PBE run on SnGe3Si2N8 in R3m, neutral N vacancy (next to 2 Ge and 2 Si), 28-atom cell, from the pure elements (remark: doubtful: it includes the strain energy of another functional's geometry) finished: E_f = 3.27 eV
PBEsol run on In2SiS in R3m, #160, neutral vacancy on the S sublattice (V_S), 28-atom host supercell, chemical potentials taken from the elemental phases (remark: doubtful: it includes the strain energy of another functional's geometry) finished: E_f = 1.72 eV
PBEsol run on SnSi3CGe3 in R3m, #160, neutral vacancy on the Ge sublattice (V_Ge) (site 3 of 3), 32-atom host supercell, chemical potentials taken from the elemental phases (remark: doubtful: it includes the strain energy of another functional's geometry) finished: E_f = 2.94 eV
AM05 run on Na2TaNbO6 in R3, neutral Ta interstitial, 40-atom cell, from the pure elements (remark: doubtful: it includes the strain energy of another functional's geometry) finished: E_f = 2.87 eV
PBEsol run on ordered Ga0.5Al0.5N in P3m1, #156, neutral H at an interstitial site (H_i), 36-atom host supercell, chemical potentials taken from the elemental phases finished: E_f = 3.07 eV
rev-vdW-DF2 run on MoW2NbS8 in P3m1, #156, neutral vacancy on the S sublattice (V_S) (site 7 of 8), 36-atom host supercell, chemical potentials taken from the elemental phases finished: E_f = 3.29 eV
PET-OMat-S (machine-learned potential) run on RuTaN in P4/nmm, #129, neutral vacancy on the Ta sublattice (V_Ta), 24-atom host supercell, chemical potentials taken from the elemental phases finished: E_f = 1.57 eV
LDA run on Si2CGe in R3m, #160, neutral antisite Si on the Ge sublattice (Si_Ge) (site 1 of 2), 32-atom host supercell, chemical potentials taken from the elemental phases (remark: doubtful: it includes the strain energy of another functional's geometry) finished: E_f = -0.23 eV